Computed values

Cu2GaAlO4 in P-3m1, +0.8% biaxial strain in the (0001) plane by DFT (PBEsol) => energy relative to the unstrained cell 0.526 meV/atom